Crystal, Space group, Theory, Remark, Result
In2Ga2Al3Sb7, R3m, DFT (PBEsol), -, second-order elastic constant C44 23.47 GPa; Hill-averaged Poisson ratio 0.277; Vickers hardness (empirical model) 3.900 GPa; longitudinal sound velocity v_l (polycrystalline) 4.064 km s⁻¹; polycrystalline shear wave velocity 2.259 km s⁻¹; θ_D^el 239.7 K
LaBiFeAlO6, #146, DFT (PBEsol), not the ground state, second-order elastic constant C44 75.73 GPa; maximum spin magnetic moment on a single atom 3.876 μB; Hill-averaged Poisson ratio 0.291; longitudinal sound velocity v_l (polycrystalline) 5.945 km s⁻¹; polycrystalline shear wave velocity 3.227 km s⁻¹; θ_D^el 475.4 K
CrNi5, F-43m, DFT (PBEsol), not the ground state, second-order elastic constant C44 111.1 GPa; maximum spin magnetic moment on a single atom 1.994 μB; Hill-averaged Poisson ratio 0.285; longitudinal sound velocity v_l (polycrystalline) 6.090 km s⁻¹; polycrystalline shear wave velocity 3.342 km s⁻¹; θ_D^el 498.9 K
PbRu2O6, #162, DFT (PBEsol), -, second-order elastic constant C44 43.11 GPa; Hill-averaged Poisson ratio 0.305; longitudinal sound velocity v_l (polycrystalline) 4.660 km s⁻¹; polycrystalline shear wave velocity 2.469 km s⁻¹; θ_D^el 347.7 K
LaTaAsO, #129, MACE-MPA-0 (machine-learned potential), -, second-order elastic constant C44 44.07 GPa; Hill-averaged Poisson ratio 0.348
Zr2AgCu, P4mm, EAM (force field), -, second-order elastic constant C44 57.60 GPa; Hill-averaged Poisson ratio 0.359; longitudinal sound velocity v_l (polycrystalline) 4.306 km s⁻¹; polycrystalline shear wave velocity 2.020 km s⁻¹; θ_D^el 255.3 K
Cs2Rb2CdP2, #166, PET-MAD-S 1.6 (machine-learned potential), -, second-order elastic constant C44 4.85 GPa; Hill-averaged Poisson ratio 0.339; longitudinal sound velocity v_l (polycrystalline) 2.517 km s⁻¹; polycrystalline shear wave velocity 1.241 km s⁻¹; θ_D^el 118.2 K
Ba2AgN, #160, PET-OMat-S (machine-learned potential), -, second-order elastic constant C44 14.68 GPa; Hill-averaged Poisson ratio 0.312; longitudinal sound velocity v_l (polycrystalline) 2.897 km s⁻¹; polycrystalline shear wave velocity 1.513 km s⁻¹; θ_D^el 161.7 K
PbMn2O6, #162, SevenNet-l3i5 (machine-learned potential), not the ground state, second-order elastic constant C44 60.41 GPa; Hill-averaged Poisson ratio 0.281; longitudinal sound velocity v_l (polycrystalline) 5.516 km s⁻¹; polycrystalline shear wave velocity 3.042 km s⁻¹; θ_D^el 448.0 K
Hg3MgSe2Te2, R3m, PET-MAD-S 1.6 (machine-learned potential), -, second-order elastic constant C44 11.21 GPa; Hill-averaged Poisson ratio 0.358; longitudinal sound velocity v_l (polycrystalline) 2.961 km s⁻¹; polycrystalline shear wave velocity 1.391 km s⁻¹; θ_D^el 147.1 K
MoV2C2, #166, PET-OMAD-S (machine-learned potential), -, second-order elastic constant C44 101.8 GPa; Hill-averaged Poisson ratio 0.289; longitudinal sound velocity v_l (polycrystalline) 7.570 km s⁻¹; polycrystalline shear wave velocity 4.123 km s⁻¹; θ_D^el 625.9 K
PtAuNi2Si2, #156, PET-OMat-S (machine-learned potential), -, second-order elastic constant C44 39.81 GPa; Hill-averaged Poisson ratio 0.360; longitudinal sound velocity v_l (polycrystalline) 4.214 km s⁻¹; polycrystalline shear wave velocity 1.970 km s⁻¹; θ_D^el 272.5 K
TiIr2Zn, P4/mmm, PET-OMAD-S (machine-learned potential), -, second-order elastic constant C44 126.9 GPa; Hill-averaged Poisson ratio 0.360; longitudinal sound velocity v_l (polycrystalline) 4.666 km s⁻¹; polycrystalline shear wave velocity 2.184 km s⁻¹; θ_D^el 304.4 K
Ta2W3V4, #164, MACE-MPA-0 (machine-learned potential), -, second-order elastic constant C44 86.82 GPa; Hill-averaged Poisson ratio 0.387; longitudinal sound velocity v_l (polycrystalline) 5.093 km s⁻¹; polycrystalline shear wave velocity 2.185 km s⁻¹; θ_D^el 295.5 K
Pd3MgCu2, #164, MACE-MPA-0 (machine-learned potential), -, second-order elastic constant C44 46.97 GPa; Hill-averaged Poisson ratio 0.336; longitudinal sound velocity v_l (polycrystalline) 4.535 km s⁻¹; polycrystalline shear wave velocity 2.252 km s⁻¹; θ_D^el 306.7 K
TiRhZn, P4mm, PET-OMat-S (machine-learned potential), -, second-order elastic constant C44 68.48 GPa; Hill-averaged Poisson ratio 0.324; longitudinal sound velocity v_l (polycrystalline) 5.023 km s⁻¹; polycrystalline shear wave velocity 2.566 km s⁻¹; θ_D^el 347.4 K